| formula | symmetry | system | theory | remark | result |
|---|---|---|---|---|---|
| hexagonal VSi2 | P6222 | He trapped at a vacancy of V, He next to 10 Si and 4 V | PBEsol on rescaled r²SCAN geometries | not checked against measurements | binding energy Eb between the vacancy and the He interstitial (zero-point vibrations omitted, positive if binding is favourable) 3.63 eV; Eb(He–vacancy) for interstitial He (positive = bound, incl. r²SCAN ZPE) 3.64 eV |
| tetragonal Ru2Al3 | I4/mmm | He trapped at a vacancy of Ru, He next to 9 Al and 5 Ru | r²SCAN | not checked against measurements | binding energy Eb between the vacancy and the He interstitial (zero-point vibrations omitted, positive if binding is favourable) 2.75 eV; interstitial He–vacancy binding energy including zero-point energy (positive = attractive) 2.76 eV |
| hexagonal TaN | P-62m | He trapped at a vacancy of Ta, the lowest of the inequivalent Ta sites, He next to 6 N and 2 Ta | RPBE on rescaled r²SCAN geometries | not checked against measurements | binding energy Eb between the vacancy and the He interstitial (zero-point vibrations omitted, positive if binding is favourable) 3.89 eV; Eb(He–vacancy) for interstitial He (positive = bound, incl. r²SCAN ZPE) 3.89 eV |